Computed values

Formula & Symmetry & System & Method & Remark & Result \\
\hline
Al on Pt's site in a stack of amorphous HfO2 between Pt(111) electrodes & - & in the electrode's outer plane at interface 1, at a site bonded to 1 O + 9 Pt, 9.9×10¹³ per cm² & LAK & one site in one model; run without spin; not checked against measurements & formation energy at the electrode's Fermi level (against fcc Al and fcc Pt) -2.86 eV \\
gas-phase dissociative ionization e⁻ + Cu(thd) → Cu + thd⁺ (rearranged) + 2 e⁻ & - & thd: 2,2,6,6-tetramethyl-3,5-heptanedionato & r2SCAN-D4//ωB97X-D3(BJ) & not checked against measurements & thermochemical threshold energy at 0 K 9.58 eV \\
gas-phase dissociation MgH(vinyl) → MgH + C2H3 & - & - & ωB97M-V//ωB97X-D3(BJ) & not checked against measurements & bond dissociation energy at 0 K 3.14 eV \\
amorphous Al$_2$O$_3$ with 7.2×10¹⁴ OH/cm² & - & MoO2Br2 adsorbed on a full inhibitor layer of bis(dimethylamino)dimethylsilane (bound by SiMe2(NMe2)2 + H* → SiC4H12N* + C2H7N; 1.8 per nm²), less one molecule per cell,, surface cell area 1.11 nm², p = 10 Pa & transition-state theory on optB88-vdW//r2SCAN+rVV10 & not checked against measurements; one patch of a glass that a learned potential made; the slab has a lower form; with estimated vibrations & log10 of the equilibrium fractional coverage by the intact molecule, ignoring reactions (400 °C) -3.6 \\
the reaction Al(Me-amd)* → Al* + Me-amd* on Ni(111) & - & Me-amd: N,N'-dimethylacetamidinate & r2SCAN+rVV10//rev-vdW-DF2 & the same calculation in rev-vdW-DF2 missed its lab check; DFT didn't follow the whole path & activation barrier from the adsorbed reactant 0.96 eV \\
gaseous NiCp(allyl) & - & name: (allyl)(cyclopentadienyl)nickel & binary-encounter-Bethe (BEB) theory on Hartree-Fock orbitals with an ωB97M-V threshold & not checked against measurements; its ionization threshold is unsure; Hartree-Fock's electronic state may differ from DFT's & total electron-impact ionization cross section at 50 eV 18.3 Å²; total electron-impact ionization cross section at 70 eV 19.8 Å²; total electron-impact ionization cross section at 100 eV 19.8 Å²; total electron-impact ionization cross section at 200 eV 16.5 Å²; total electron-impact ionization cross section at 500 eV 10.2 Å²; total electron-impact ionization cross section at 1000 eV 6.34 Å² \\
bare CoSi2(111), ending in a Si-Co-Si trilayer & - & C atom (bonded to 3 C and Pt) of intact adsorbed Pt(MeCp)Me3, coverage 0.91 per nm² & PBEsol ΔSCF on r2SCAN+rVV10 geometries & not checked against measurements & core-level C 1s binding-energy shift (relative to C bonded to 3 C and Pt in gaseous Pt(MeCp)Me3, after adding the adsorbate-free surface's work function) -0.29 eV \\
amorphous Nb2O5 & - & one He atom, at one cell's bottleneck, in a ring of 6 Nb and 6 O atoms, centred 2.08 Å from the nearest atom of the undisturbed glass, closest contact He to O 2.35 Å & transition-state theory on r2SCAN+rVV10 & not checked against measurements; a learned potential made the glass; uncertain by an order of magnitude or more; a real film may be far more permeable & log10 of the permeability in mol/(m s Pa) (that cell's, dilute gas, 25 °C) -16.3; log10 of the permeability in mol/(m s Pa) (that cell's, dilute gas, 200 °C) -15.1; log10 of the permeability in mol/(m s Pa) (that cell's, dilute gas, 400 °C) -14.5 \\
Al at the Σ9 (111)/($\bar{1}$$\bar{1}$5)[1$\bar{1}$0] ATGB of fcc Cu & - & 1 solute atom per 1.00 nm² & r2SCAN meta-GGA & not checked against measurements & free-surface segregation energy from a substitutional site in bulk Cu (negative if bound) (solute at its most stable site on either fracture surface) -0.16 eV \\
(010) 180° domain wall in orthorhombic Pca21 HfO$_2$ & - & with the tetragonal pattern reversed and the polar layers in register, which is locally Pbca, strained across the polar axis by +1.5% along a and 0% along b & HSE06 on r2SCAN+rVV10 geometries & not checked against measurements & calculated band gap (of a single domain, on the supercell's k-mesh) 6.11 eV; calculated band gap (with the walls, on the supercell's k-mesh) 6.01 eV; valence band edge relative to a single domain's -0.01 eV; conduction band edge relative to a single domain's -0.11 eV \\
Sn$_3$Zr$_5$C & P6$_3$/mcm & r2SCAN-optimized geometry & r2SCAN+SOC & - & ballistic conductance per area (across the (0001) plane) 0.455 ×10¹⁵ S/m²; ballistic conductance per area (across the (10-10) plane) 0.255 ×10¹⁵ S/m²; ballistic conductance per area (across the (11-20) plane) 0.259 ×10¹⁵ S/m²; ballistic conductance per area (across the (10-11) plane) 0.406 ×10¹⁵ S/m² \\
amorphous SiO2 with 4.1 OH per nm² & - & surface O atom (bonded to Si, and to Si of the adsorbate; 0.4 Å below the adsorbate-free surface's top heavy atom) beside the adsorbed product of the step O-H* + SiMe3(OMe) → O-SiMe2(OMe)* + CH4, coverage 0.69 per nm² & PBEsol ΔSCF on r2SCAN+rVV10 geometries & its lab check passed, but had no case like this; one small patch, and a learned potential made the glass; the surface is metastable, as it has a lower form; the product may have lower forms & core-level O 1s binding energy (from the vacuum level of the adsorbate-free surface, calibrated to one measured line) 537.82 eV; core-level O 1s binding-energy shift (relative to the substrate's own line) -0.34 eV \\
beta-Ga2O3 & C2/m & Be on Ga's site, on the 4i site with 4 O neighbours at a mean 1.85 Å, in the growth that favours it most, with chemical potentials relative to the elements of -4.85 eV for Be and -3.57 eV for Ga & r2SCAN with HSE06 band edges + a polaron self-interaction correction & not checked against measurements & formation energy with Fermi level at valence band top (charge 0) 1.93 eV \\
an O vacancy in amorphous In-Zn oxide (In:Zn = 2:1) & - & 168-atom sample no. 7 & HSE06 + transition-state theory with r2SCAN prefactors & a learned potential made the glass; not checked against measurements; corrected for the glass's own relaxation & log10 of the defect's diffusivity in cm²/s (charge +2, at 100 °C) -17.9; log10 of the defect's diffusivity in cm²/s (charge +2, at 200 °C) -14.5; log10 of the defect's diffusivity in cm²/s (charge +2, at 300 °C) -12.3; log10 of the defect's diffusivity in cm²/s (charge +2, at 400 °C) -10.8 \\
tetragonal (P42/nmc) ZrO2 with Sr on 3.12% of the cation sites and compensating vacancies on 1.56% of the O sites & - & clamped to the polar phase's (001) plane at -2% biaxial strain, in its own lowest orientation, one quasi-random Zr31SrO63 cell & r2SCAN+rVV10 & - & volume per cation site 33.56 Å³; mean in-plane stress (positive if tensile) -3.3 GPa \\
gas-phase dissociative ionization e⁻ + Hf(NH2)(NMe2)3 → Hf(NMe2)3 + NH2⁺ + 2 e⁻ & - & - & PBE0-D3(BJ)//ωB97X-D3(BJ) & not checked against measurements & thermochemical threshold energy at 0 K 15.57 eV \\
reaction (Cp)* → CHCHCHCHCH* on Si-terminated hexagonal MoSi2(10-11) & - & - & r2SCAN+rVV10//rev-vdW-DF2 & not checked against measurements & reaction energy (each species adsorbed separately) -0.66 eV \\
initially clean Pt(110) after adsorption of 13.8 Cl atoms per nm² & - & removal of one surface atom as PtCl2(g), surface unit cell of 0.87 nm² & RPBE//r2SCAN+rVV10 & not checked against measurements; a rebuilt layer, which a real surface needn't reach; an upper bound & removal energy (at the easiest site found, with any ligands taken from the surface) 0.96 eV \\
the gas-phase oxidative addition Ir(acac)(CO) + NH3 → IrH(acac)(NH2)(CO) & - & acac: acetylacetonate & r2SCAN-D4//ωB97X-D3(BJ) & the same calculation in ωB97M-V missed its lab check on transition metals' reaction enthalpies; a species has a lower, rearranged form & reaction enthalpy at 298 K -144.0 kJ/mol \\
TaCl$_5$⁻ + CO⁺ ion-pair channel of gas-phase TaCl$_5$(CO) under electron impact & - & - & r2SCAN-D4//ωB97X-D3(BJ) & not checked against measurements & thermochemical threshold energy at 0 K 11.94 eV \\
polar orthorhombic (Pca21) HfO2 with Si on 6.25% of the cation sites & - & (111) film at +1% biaxial strain, one quasi-random Hf30Si2O64 cell, uniform polarization reversal through the tetragonal structure & DFT-LDA & not checked against measurements; the tetragonal structure is distorted & switching barrier 27.6 meV per formula unit; energy of the reversed state relative to the start, with the dopants left in place 15.7 meV per formula unit; spontaneous polarization (half the charge switched along c) 40.1 μC/cm² \\
Ti solute at the Σ7(321)[$\bar{1}$11] STGB of fcc Rh & - & 1 solute atom per 0.81 nm² & DFT (PBEsol) & only its sign in r2SCAN was checked against measurements & Rice-Wang change in the work of separation per solute atom (negative if embrittling) (solute at its most stable site on either fracture surface) -0.26 eV \\
the gas-phase reaction Zn(nBu)Cl → ZnCl + nBu & - & - & a collision-limit estimate on PBE0-D3(BJ) & not checked against measurements & log10 of an upper bound on the high-pressure rate constant in s⁻¹ (200 °C) -12.2; log10 of an upper bound on the high-pressure rate constant in s⁻¹ (300 °C) -6.8; log10 of an upper bound on the high-pressure rate constant in s⁻¹ (400 °C) -3.0 \\
HfO$_2$ (polar orthorhombic Pca2₁) doped with Ba on 3.12% of the cation sublattice and charge-balanced by vacancies on 1.56% of O sites & - & (001)-oriented film, ε = +1% (biaxial), one Hf$_{31}$BaO$_{63}$ special quasirandom structure, monodomain, x1 along the long cell axis, x3 along P referenced to fluorite & r2SCAN+rVV10 & not checked against measurements & elastic constant C11 334 GPa; elastic constant C22 369 GPa; elastic constant C33 365 GPa; elastic constant C23 114 GPa; elastic constant C13 93 GPa; elastic constant C12 113 GPa \\
wurtzite ZnO & P6$_3$mc & Pt$_{Zn}$ center, charge +2, spin 1, about C3v symmetry, nucleus: Zn with 4 O at 1.94 to 2.02 Å, 3.36 Å from the atom with the most spin, mean of 6 alike & PBEsol on HSE06 geometries & the ground state is unsure; the isotropic part lacks core polarization & isotropic ⁶⁷Zn hyperfine coupling a 0.01 MHz; axial ⁶⁷Zn hyperfine coupling b (A∥ = a + 2b) 0.92 MHz \\
isolated system of two neutral gold atoms & - & head-on impact, CM-frame energies, lowest electronic state obtained & scalar-relativistic ωB97M-V & not checked against measurements & distance of closest approach (at 1000 eV) 0.792 Å; distance of closest approach (at 3000 eV) 0.596 Å \\
AlH(N(CH3)2)2 adsorbed on Al-terminated Al3Ti(110) & - & - & detailed balance with unit sticking on optB88-vdW//rev-vdW-DF2 & the same calculation in rev-vdW-DF2 missed its lab check on binding energies & log10 of the desorption rate constant in s⁻¹ (200 °C) -9.2; log10 of the desorption rate constant in s⁻¹ (300 °C) -4.2; log10 of the desorption rate constant in s⁻¹ (400 °C) -0.7 \\
W & Im-3m & interstitial C, in the lowest form on its migration path & DFT (PBEsol) & this method missed its lab check & lowest principal value of the elastic dipole (positive if it expands the crystal) 9.4 eV; middle principal value of the elastic dipole (positive if it expands the crystal) 9.4 eV; highest principal value of the elastic dipole (positive if it expands the crystal) 30.0 eV \\
CH$_2$OH* → CHOH* + H* on Co(0001) & - & - & rev-vdW-DF2 & not checked against measurements & reaction energy (each species adsorbed separately) -0.26 eV \\
amorphous WO3 with 4.1 OH per nm² (a model of tungsten's native oxide) & - & reaction O-[C3H9Si]* + MoO2Cl2 → O-MoOCl2(O[C3H9Si])* at a full inhibitor layer of (dimethylamino)trimethylsilane (bound by SiMe3(NMe2) + H* → SiC3H9* + C2H7N; 2.7 per nm²), less one molecule per cell,, 1.46 nm² cell, gas at 10 Pa & transition-state theory on optB88-vdW//r2SCAN+rVV10 & not checked against measurements; one patch of a glass that a learned potential made; the product can fall back, so it assumes a further step that takes 1 s; with estimated vibrations & log10 of the net rate per site in s⁻¹, ignoring competing reactions (250 °C) -8.9; log10 of the net rate per site in s⁻¹, ignoring competing reactions (400 °C) -9.2; log10 of the net rate per site in s⁻¹, ignoring competing reactions (550 °C) -10.2 \\
decomposition of adsorbed BOC(CH$_3$)(CHC(CH$_3$)(O)) to adsorbed acetylacetonate and adsorbed atomic boron on the (110) surface of molybdenum & - & acac: acetylacetonate & harmonic transition-state theory on optB88-vdW//rev-vdW-DF2 & the same calculation in rev-vdW-DF2 missed its lab check on barriers & log10 of the forward rate constant in s⁻¹ (200 °C) 1.1; log10 of the forward rate constant in s⁻¹ (300 °C) 3.0; log10 of the forward rate constant in s⁻¹ (400 °C) 4.4; log10 of the backward rate constant in s⁻¹ (300 °C, per site at unit coverages) 1.2 \\
AlCpI2 adsorbed on Al-terminated Al3Ta(110) & - & - & r2SCAN+rVV10//rev-vdW-DF2 & the same calculation in rev-vdW-DF2 missed its lab check on binding energies & harmonic free energy of adsorption at 10 Pa (200 °C) -1.17 eV; harmonic free energy of adsorption at 10 Pa (300 °C) -0.89 eV; harmonic free energy of adsorption at 10 Pa (400 °C) -0.60 eV \\